Computed values

## Ge defect in Al48N48 (+1% strain)
VASP (PBEsol, Makov-Payne) results
(+/−) transition level depth: 0.447 eV
effective correlation energy U_eff: -0.566 eV
optical ionization energy: 1.97 eV

## ZnBeO2 (space group Pmc21)
r2SCAN+rVV10 results
ΔHf: -2.29 eV atom⁻¹

## Cs6S11 (space group P1, No. 1)
r2SCAN+rVV10 results
magnetization M: 0.00 μ_B/atom

## Al12As(0001) surface (space group R-3m, No. 166)
r²SCAN results
specific surface energy: 0.27 J/m^2

## Rb3Cu3As2 (space group I-43m)
r2SCAN+rVV10 results
volume per atom: 27.0 Å³/atom

## CuThGeP (space group P4/nmm, No. 129)
r²SCAN results
mass density: 8.63 g/cc
E_compound − E_competing phases: 55 meV atom⁻¹
cohesive energy: 5.10 eV atom⁻¹
total density of states (TDOS) at EF: 0.12 per eV per atom

## CdLi2Cl4 (space group Imma, No. 74)
HSE results
calculated direct gap Eg^dir: 5.17 eV

## InAs–47% GaAs solid solution with 10^17.3 cm⁻³ Be doping, grown at 500 °C (anion share 0.65)
Our DFT code (r2SCAN) results
remark: an upper limit
log₁₀(compensating charge density/cm⁻³): 12